DFT results

Crystal; Space group; Theory; Heat of formation [eV atom⁻¹]
tetragonal CsLa₇As₄Te₂Se; No. 119; r2SCAN+rVV10; -1.76
orthorhombic Zr₃S₄; No. 65; DFT-r2SCAN; -1.81
orthorhombic LiCu₂PS₄; No. 31; DFT-HSE06; -0.63
orthorhombic Th₃As₅S; No. 59; DFT-r2SCAN; -1.33
rhombohedral Sr₄Zr₃N₅; No. 166; DFT-r2SCAN; -1.25
tetragonal Cu₂CdSiS₄; No. 121; DFT-HSE06; -0.66
cubic CuAlI₄; No. 218; r2SCAN+rVV10; -0.53
orthorhombic bilayer calcium ruthenate (Ca₃Ru₂O₇); No. 36; DFT-r2SCAN; -2.26
Y4Bi3S; R-3m; r2SCAN+rVV10; -1.38
trigonal Ni₅Cu₁₀BN; No. 156; DFT-r2SCAN; -0.07
orthorhombic thorium ditelluride (ThTe₂); No. 62; r2SCAN+D4; -1.43
monoclinic Cu₅ZnRuV₆O₂₃; No. 4; r2SCAN+U+rVV10; -1.67